Relaxed structures from a DFT study of the As vacancy at the Ga core of the perfect 60° dislocation in GaAs (F-43m)

They can include metastable forms and reference structures, such as a clean host or a free molecule. Learned potentials proposed many of the starting structures, and made any amorphous part.

The defect in the dipole's cell (As287Ga288, charge +2, net moment 1 μB), relaxed in r2SCAN:
575
Lattice="18.9511 -19.7375 -0.8986 22.6495 19.7375 0.508 0 0 16.0337" pbc="T T T"
As 22.975 -3.712 -0.002
Ga 18.321 -2.88 -0.007
Ga 25.254 -2.845 0.023
Ga 23.163 -6.173 0.142
As 16.091 -3.757 0.084
As 20.658 -16.859 0.216
Ga 23.035 -16.034 0.211
As 23.185 -13.569 0.24
As 25.575 -10.307 0.234
Ga 20.925 -9.454 0.225
As 20.864 -6.994 0.161
As 27.865 -6.986 0.214
Ga 16.263 -6.196 0.224
Ga 16.162 -16.006 0.276
As 16.288 -13.562 0.333
Ga 25.546 -12.798 0.255
Ga 18.592 -12.732 0.27
As 18.624 -10.281 0.27
Ga 27.919 -9.531 0.278
Ga 30.263 -6.591 0.335
Ga 14.069 -9.478 0.39
As 14.009 -7.058 0.393
Ga 11.643 -3.021 0.42
As 11.138 -0.646 0.386
As 11.785 -10.285 0.516
Ga 9.474 -6.371 0.625
Ga 33.634 -2.563 0.597
As 7.162 -7.05 0.731
As 9.47 -3.99 0.749
As 40.455 -0.428 0.675
Ga 36.038 0.529 0.707
As 33.624 -0.168 0.755
As 36.497 2.93 0.848
Ga 5.18 -2.859 0.881
Ga 32.136 3.982 1.018
Ga 34.447 7.05 0.966
As 5.718 -0.444 1.079
Ga 8.14 0.322 1.069
Ga 1.226 0.445 1.055
As 8.826 2.735 1.141
As 29.902 3.117 1.147
As 32.132 6.366 1.065
Ga 27.561 7.078 1.243
Ga 29.814 10.282 1.169
Ga 11.355 3.43 1.265
As 11.314 5.985 1.253
Ga 13.65 6.891 1.33
As 13.663 9.42 1.285
As 27.522 9.496 1.262
Ga 25.338 13.589 1.347
Ga 25.435 3.755 1.407
As 18.402 6.15 1.408
As 25.31 6.196 1.352
Ga 20.707 6.981 1.404
As 20.67 9.443 1.382
Ga 16.011 10.24 1.358
Ga 22.975 10.283 1.356
As 16.1 12.736 1.368
As 23.032 12.739 1.389
Ga 18.461 13.557 1.409
As 25.513 16.039 1.427
As 14.44 -0.549 1.537
As 16.247 2.83 1.459
As 23.203 2.868 1.495
Ga 18.546 3.684 1.486
As 18.667 16.023 1.481
Ga 21.043 16.875 1.477
As 21.348 -0.438 1.738
As 28.278 -0.372 1.706
Ga 16.666 0.382 1.662
Ga 23.597 0.431 1.72
As 19.501 -3.719 2.019
As 26.55 -3.667 2.04
Ga 21.767 -2.877 1.979
Ga 28.913 -2.824 2.025
Ga 30.273 0.895 2.012
Ga 14.925 -2.933 2.07
Ga 19.557 -16.018 2.231
Ga 22.043 -12.739 2.247
As 22.085 -10.274 2.232
Ga 24.41 -9.467 2.234
As 17.415 -7.015 2.228
As 24.365 -6.99 2.162
Ga 19.689 -6.172 2.159
Ga 26.675 -6.14 2.22
As 17.22 -16.871 2.268
As 19.714 -13.562 2.268
As 29.112 -10.347 2.306
Ga 17.483 -9.459 2.28
Ga 15.186 -12.722 2.353
As 15.199 -10.291 2.38
As 31.511 -6.955 2.395
Ga 12.868 -6.266 2.415
As 12.745 -3.854 2.403
Ga 10.639 -9.52 2.544
Ga 33.908 -6.16 2.457
As 10.612 -7.123 2.602
As 34.151 -3.67 2.641
Ga 36.586 -2.847 2.63
As 37.018 -0.41 2.708
Ga 39.401 0.436 2.695
Ga 6.076 -6.209 2.76
Ga 8.463 -3.099 2.795
Ga 32.563 0.754 2.819
As 6.161 -3.779 2.861
Ga 35.469 3.806 2.88
As 33.174 3.103 2.991
As 35.542 6.223 2.951
As 9.051 -0.733 3.096
As 2.288 -0.415 3.055
Ga 4.664 0.433 3.083
As 5.213 2.86 3.112
Ga 7.658 3.606 3.142
Ga 30.995 7.121 3.093
Ga 28.758 3.909 3.169
As 7.758 6.098 3.167
As 28.718 6.313 3.229
Ga 10.137 6.856 3.24
As 30.964 9.519 3.151
As 12.664 2.696 3.307
Ga 12.499 10.228 3.294
Ga 26.394 10.307 3.283
As 26.427 12.741 3.335
Ga 13.142 0.225 3.42
As 26.595 2.915 3.406
Ga 14.982 3.624 3.421
As 14.877 6.111 3.359
As 21.878 6.163 3.411
Ga 17.204 6.955 3.401
Ga 24.156 7.012 3.36
As 17.183 9.435 3.374
As 24.111 9.459 3.352
Ga 19.513 10.259 3.387
As 19.584 12.727 3.414
Ga 21.915 13.568 3.405
Ga 24.455 16.891 3.449
As 19.757 2.86 3.514
Ga 22.028 3.709 3.484
As 22.12 16.024 3.475
As 17.888 -0.447 3.712
Ga 20.143 0.414 3.701
Ga 27.045 0.496 3.682
As 24.821 -0.43 3.752
As 22.987 -3.712 4.009
Ga 18.321 -2.879 4.001
Ga 25.284 -2.865 4.012
As 16.091 -3.757 4.092
As 20.66 -16.857 4.227
Ga 23.039 -16.028 4.221
As 23.193 -13.561 4.249
As 25.603 -10.282 4.243
Ga 20.922 -9.456 4.235
As 20.862 -6.995 4.171
As 27.949 -6.928 4.219
Ga 16.263 -6.195 4.232
Ga 23.162 -6.174 4.151
As 30.36 -3.444 4.162
Ga 16.139 -16.026 4.285
As 16.28 -13.575 4.342
Ga 25.555 -12.776 4.265
Ga 18.585 -12.739 4.279
As 18.621 -10.285 4.279
Ga 27.945 -9.456 4.287
Ga 30.277 -5.988 4.318
Ga 14.069 -9.477 4.399
As 14.009 -7.057 4.402
Ga 11.641 -3.021 4.428
As 11.137 -0.646 4.394
As 11.785 -10.284 4.525
Ga 9.474 -6.372 4.633
Ga 32.877 -2.708 4.551
As 7.161 -7.051 4.739
As 40.457 -0.43 4.69
Ga 35.939 0.464 4.716
As 9.47 -3.991 4.757
As 33.515 -0.3 4.759
Ga 5.18 -2.859 4.891
As 36.472 2.881 4.857
Ga 32.138 3.985 5.028
Ga 34.446 7.052 4.977
As 5.719 -0.444 5.089
Ga 8.141 0.323 5.079
Ga 1.226 0.447 5.068
As 32.132 6.369 5.074
As 8.827 2.736 5.151
As 29.906 3.115 5.152
Ga 27.56 7.078 5.25
Ga 29.814 10.282 5.177
Ga 11.355 3.432 5.275
As 11.315 5.986 5.265
Ga 13.652 6.891 5.347
As 13.669 9.414 5.318
As 27.522 9.496 5.27
Ga 25.438 3.747 5.405
As 18.401 6.152 5.418
As 25.312 6.191 5.356
Ga 20.706 6.983 5.411
As 20.668 9.445 5.392
Ga 16.009 10.257 5.372
Ga 22.973 10.285 5.363
As 23.032 12.739 5.399
As 16.073 12.75 5.391
Ga 18.442 13.551 5.422
Ga 25.338 13.588 5.357
As 25.514 16.039 5.439
As 14.438 -0.548 5.545
As 16.245 2.831 5.468
As 23.204 2.865 5.499
Ga 18.544 3.685 5.493
As 18.685 16.013 5.524
Ga 21.05 16.871 5.501
As 21.354 -0.438 5.74
As 28.277 -0.352 5.741
Ga 16.663 0.383 5.668
Ga 23.607 0.428 5.713
As 19.502 -3.718 6.026
As 26.593 -3.656 6.042
Ga 21.77 -2.878 5.981
Ga 14.923 -2.932 6.076
Ga 28.934 -2.761 6.088
Ga 30.267 0.91 6.074
Ga 19.551 -16.019 6.237
As 22.09 -10.27 6.239
Ga 24.417 -9.457 6.235
As 17.414 -7.015 6.236
As 24.379 -6.979 6.166
Ga 19.688 -6.172 6.166
Ga 26.699 -6.136 6.193
As 17.212 -16.877 6.275
As 19.714 -13.562 6.276
Ga 22.043 -12.736 6.253
As 29.115 -10.325 6.307
Ga 17.482 -9.46 6.288
As 31.474 -6.889 6.333
Ga 15.185 -12.725 6.36
As 15.198 -10.293 6.388
Ga 12.868 -6.265 6.424
As 12.743 -3.854 6.411
Ga 33.85 -6.118 6.481
As 34.023 -3.633 6.541
Ga 10.639 -9.518 6.552
As 10.612 -7.123 6.611
Ga 36.468 -2.85 6.601
As 36.985 -0.424 6.707
Ga 39.375 0.43 6.696
Ga 6.077 -6.209 6.768
Ga 8.464 -3.099 6.803
Ga 32.567 0.743 6.808
As 6.164 -3.78 6.869
Ga 35.468 3.799 6.88
As 33.176 3.094 6.995
As 35.542 6.217 6.958
As 9.052 -0.733 7.104
As 2.29 -0.415 7.065
Ga 4.666 0.435 7.092
As 5.216 2.862 7.121
Ga 7.66 3.613 7.149
Ga 30.995 7.123 7.101
Ga 28.758 3.911 7.17
As 7.762 6.107 7.174
As 28.718 6.315 7.236
Ga 10.138 6.878 7.246
As 30.964 9.521 7.159
As 12.666 2.697 7.316
Ga 12.48 10.31 7.282
Ga 26.395 10.306 7.291
As 26.428 12.74 7.343
Ga 13.143 0.227 7.43
As 26.593 2.924 7.413
Ga 14.983 3.625 7.433
As 14.879 6.112 7.374
As 21.878 6.164 7.417
Ga 17.203 6.961 7.411
Ga 24.154 7.016 7.361
As 17.181 9.441 7.385
As 24.111 9.461 7.357
Ga 19.511 10.261 7.399
As 19.577 12.727 7.426
Ga 21.909 13.564 7.415
As 19.755 2.861 7.519
Ga 22.026 3.709 7.486
As 22.124 16.02 7.494
Ga 24.457 16.891 7.463
As 17.886 -0.447 7.716
Ga 20.14 0.415 7.7
Ga 27.026 0.509 7.682
As 24.81 -0.426 7.759
As 22.996 -3.708 8.009
Ga 18.315 -2.88 8.003
Ga 25.294 -2.859 7.99
Ga 23.165 -6.171 8.149
As 16.086 -3.758 8.097
As 20.657 -16.858 8.232
Ga 23.037 -16.027 8.228
As 25.603 -10.279 8.248
Ga 20.924 -9.455 8.24
As 20.865 -6.994 8.177
As 27.951 -6.921 8.217
Ga 16.262 -6.196 8.24
As 30.333 -3.429 8.193
Ga 16.135 -16.028 8.292
As 16.28 -13.577 8.349
As 23.193 -13.56 8.256
Ga 25.555 -12.773 8.271
Ga 18.584 -12.739 8.287
As 18.622 -10.285 8.286
Ga 27.945 -9.446 8.288
Ga 30.286 -5.988 8.299
Ga 14.068 -9.478 8.407
As 14.008 -7.058 8.41
Ga 11.643 -3.021 8.437
As 11.139 -0.646 8.403
As 11.785 -10.285 8.533
Ga 32.877 -2.722 8.533
Ga 9.475 -6.371 8.642
As 7.163 -7.05 8.748
As 40.445 -0.433 8.688
Ga 35.929 0.46 8.719
As 9.471 -3.99 8.766
As 33.511 -0.308 8.761
Ga 5.184 -2.859 8.9
As 36.47 2.877 8.862
Ga 32.139 3.982 9.028
Ga 34.446 7.05 8.982
As 5.722 -0.443 9.096
Ga 8.144 0.325 9.087
Ga 1.219 0.445 9.071
As 32.132 6.366 9.081
As 8.829 2.739 9.158
As 29.904 3.116 9.157
Ga 29.814 10.283 9.186
Ga 11.356 3.439 9.282
As 11.315 5.995 9.268
Ga 13.646 6.916 9.349
Ga 27.562 7.078 9.258
As 13.654 9.445 9.304
As 27.523 9.496 9.279
Ga 25.425 3.769 9.398
As 18.402 6.153 9.426
As 25.307 6.205 9.36
Ga 20.707 6.982 9.419
As 20.67 9.443 9.401
Ga 15.998 10.272 9.377
Ga 22.975 10.281 9.373
As 23.032 12.736 9.407
As 16.06 12.765 9.389
Ga 18.425 13.561 9.428
Ga 25.338 13.587 9.365
As 25.52 16.037 9.447
As 16.248 2.83 9.476
As 23.198 2.871 9.503
Ga 18.546 3.686 9.502
As 18.629 16.025 9.496
Ga 21.012 16.871 9.496
As 14.441 -0.548 9.554
As 21.339 -0.437 9.743
As 28.257 -0.333 9.749
Ga 16.666 0.382 9.677
Ga 23.586 0.434 9.709
As 19.492 -3.721 10.026
As 26.564 -3.656 10.048
Ga 21.754 -2.877 9.967
Ga 14.925 -2.932 10.086
Ga 28.892 -2.746 10.082
Ga 30.262 0.911 10.075
Ga 19.551 -16.019 10.244
As 22.089 -10.271 10.247
Ga 24.416 -9.461 10.239
As 17.414 -7.016 10.244
As 24.373 -6.982 10.17
Ga 19.688 -6.173 10.171
Ga 26.689 -6.137 10.178
As 17.212 -16.876 10.282
As 19.714 -13.562 10.283
Ga 22.043 -12.737 10.26
As 29.115 -10.326 10.309
Ga 17.481 -9.461 10.294
As 31.466 -6.878 10.342
Ga 15.185 -12.725 10.366
As 15.198 -10.293 10.395
Ga 12.869 -6.265 10.432
As 12.745 -3.853 10.42
Ga 33.846 -6.118 10.489
Ga 10.64 -9.518 10.56
As 10.613 -7.122 10.619
As 34.011 -3.631 10.55
Ga 36.466 -2.848 10.604
As 36.993 -0.424 10.707
Ga 39.381 0.431 10.7
Ga 6.078 -6.209 10.776
Ga 8.466 -3.099 10.812
Ga 32.569 0.748 10.795
As 6.166 -3.78 10.879
Ga 35.468 3.799 10.882
As 33.174 3.097 11.001
As 35.542 6.218 10.965
As 9.053 -0.733 11.113
As 2.288 -0.415 11.067
Ga 4.665 0.435 11.097
As 5.215 2.862 11.127
Ga 30.997 7.123 11.108
Ga 7.66 3.613 11.156
Ga 28.765 3.912 11.178
As 7.762 6.107 11.18
As 28.72 6.316 11.246
As 30.965 9.521 11.168
As 12.666 2.698 11.322
Ga 10.138 6.876 11.251
Ga 12.477 10.315 11.283
Ga 26.395 10.306 11.299
Ga 13.144 0.227 11.437
As 26.575 2.972 11.409
Ga 14.983 3.628 11.438
As 14.878 6.117 11.372
As 21.879 6.163 11.427
Ga 17.203 6.964 11.417
Ga 24.156 7.012 11.376
As 17.178 9.445 11.386
As 24.113 9.458 11.369
Ga 19.509 10.263 11.404
As 19.573 12.73 11.426
As 26.429 12.739 11.351
Ga 21.907 13.565 11.42
As 19.757 2.86 11.529
Ga 22.028 3.709 11.497
As 22.115 16.022 11.483
Ga 24.451 16.891 11.462
Ga 26.969 0.574 11.636
As 17.887 -0.448 11.727
Ga 20.141 0.414 11.712
As 24.783 -0.414 11.756
As 22.945 -3.717 12.005
Ga 18.321 -2.88 12.014
Ga 25.213 -2.854 11.953
As 16.091 -3.757 12.107
As 20.66 -16.857 12.239
Ga 23.038 -16.029 12.235
Ga 20.922 -9.457 12.247
As 20.861 -6.997 12.185
As 27.936 -6.941 12.207
Ga 16.263 -6.196 12.248
Ga 23.161 -6.179 12.154
As 30.329 -3.429 12.221
Ga 16.142 -16.022 12.299
As 23.192 -13.562 12.263
Ga 25.554 -12.779 12.278
Ga 18.586 -12.739 12.294
As 18.62 -10.285 12.294
As 25.599 -10.285 12.255
Ga 27.943 -9.471 12.291
Ga 30.247 -5.999 12.296
As 16.281 -13.573 12.356
Ga 14.069 -9.478 12.415
As 14.009 -7.058 12.419
Ga 11.644 -3.02 12.446
As 11.139 -0.645 12.412
As 11.785 -10.284 12.541
Ga 32.927 -2.665 12.544
Ga 9.475 -6.371 12.651
As 40.455 -0.431 12.691
Ga 35.97 0.474 12.722
As 7.163 -7.05 12.756
As 9.473 -3.99 12.775
As 33.544 -0.276 12.753
Ga 5.18 -2.859 12.906
As 36.475 2.889 12.868
Ga 32.14 3.984 13.035
Ga 34.447 7.051 12.989
As 5.718 -0.443 13.103
Ga 8.141 0.323 13.094
Ga 1.226 0.446 13.077
As 32.133 6.368 13.09
As 8.828 2.736 13.165
As 29.904 3.118 13.173
Ga 29.815 10.282 13.194
Ga 11.356 3.434 13.289
As 11.315 5.99 13.274
Ga 27.561 7.079 13.267
As 13.662 9.432 13.295
As 27.523 9.496 13.287
Ga 25.428 3.759 13.43
As 18.403 6.151 13.431
As 25.309 6.199 13.378
Ga 13.649 6.902 13.353
Ga 20.707 6.982 13.428
As 20.669 9.444 13.406
Ga 16.005 10.266 13.384
Ga 22.975 10.282 13.38
As 23.033 12.738 13.411
As 16.062 12.763 13.394
Ga 18.434 13.555 13.436
Ga 25.338 13.588 13.371
As 16.247 2.831 13.483
As 23.198 2.87 13.518
Ga 18.547 3.684 13.51
As 18.657 16.02 13.482
As 25.514 16.039 13.451
Ga 21.035 16.873 13.497
Ga 28.532 -2.6 13.61
As 14.441 -0.549 13.562
As 28.19 -0.205 13.7
Ga 16.667 0.382 13.686
Ga 23.589 0.435 13.729
As 21.343 -0.437 13.759
As 19.497 -3.72 14.042
As 26.432 -3.689 14.033
Ga 21.761 -2.874 13.996
Ga 30.289 0.898 14.049
Ga 14.927 -2.933 14.095
Ga 24.411 -9.469 14.246
As 24.365 -6.989 14.184
Ga 19.688 -6.173 14.182
Ga 26.689 -6.173 14.163
As 17.221 -16.869 14.29
Ga 19.558 -16.017 14.251
As 19.715 -13.561 14.291
Ga 22.043 -12.74 14.268
As 22.085 -10.274 14.255
As 29.111 -10.34 14.319
Ga 17.482 -9.46 14.303
As 17.414 -7.016 14.253
As 31.49 -6.9 14.316
Ga 15.185 -12.724 14.375
As 15.198 -10.293 14.404
Ga 12.869 -6.265 14.441
As 12.747 -3.854 14.429
Ga 33.888 -6.145 14.521
As 34.075 -3.643 14.526
Ga 10.64 -9.519 14.569
As 10.613 -7.123 14.628
Ga 36.556 -2.838 14.6
As 37.02 -0.407 14.717
Ga 39.405 0.437 14.707
Ga 6.076 -6.209 14.785
Ga 8.464 -3.099 14.82
Ga 32.6 0.738 14.786
As 6.162 -3.779 14.885
Ga 35.466 3.801 14.889
As 33.169 3.097 15.012
As 35.54 6.219 14.973
As 9.051 -0.733 15.121
As 2.287 -0.415 15.077
Ga 4.664 0.433 15.106
As 5.214 2.86 15.136
Ga 30.996 7.122 15.118
Ga 7.659 3.607 15.164
Ga 28.761 3.912 15.195
As 7.759 6.1 15.188
As 30.964 9.52 15.176
As 12.665 2.696 15.33
As 28.718 6.315 15.254
Ga 10.138 6.859 15.26
Ga 12.49 10.256 15.285
Ga 26.395 10.306 15.308
Ga 13.143 0.225 15.446
As 26.59 2.935 15.438
Ga 14.983 3.624 15.445
As 14.878 6.112 15.379
As 21.878 6.163 15.437
Ga 17.205 6.955 15.423
Ga 24.156 7.014 15.387
As 17.184 9.436 15.391
As 24.112 9.46 15.377
Ga 19.514 10.259 15.412
As 19.584 12.727 15.431
As 26.428 12.741 15.359
Ga 21.915 13.566 15.426
As 19.757 2.86 15.539
Ga 22.027 3.709 15.511
As 22.118 16.023 15.493
Ga 24.454 16.892 15.471
As 17.889 -0.447 15.738
Ga 20.143 0.414 15.727
Ga 26.997 0.526 15.744
As 24.791 -0.419 15.781
